[r2SCAN+U] NpNaGeO5 (No. 15): 6d-projected electron count per Np site in the occupied bands = 1.5, barycentre of the filled part of the Np 6d band referenced to the valence band edge E_v = -3.82 eV, 5f-projected electron count per Np site in the occupied bands = 3.6, barycentre of the filled part of the Np 5f band referenced to the valence band edge E_v = -1.43 eV, 4s-projected electron count per Ge site in the occupied bands = 0.6, barycentre of the filled part of the Ge 4s band referenced to the valence band edge E_v = -7.58 eV
[DFT-r2SCAN] PuMn2S4 (No. 63): density of states at the Fermi level with spin-orbit coupling = 0.52 per eV per atom
[DFT-r2SCAN] Bi2IrMg6 (No. 189): absorption cross section per unit volume of a small sphere in water from 400 to 700 nm = 16 μm²/μm³, absorption cross section per unit volume of a small sphere in water from 700 to 1350 nm = 8.7 μm²/μm³
[r2SCAN+rVV10] zirconium diselenide (No. 187): mean net atomic charge of Zr from Bader analysis = 1.98 e, mean net atomic charge of Se from Bader analysis = -0.99 e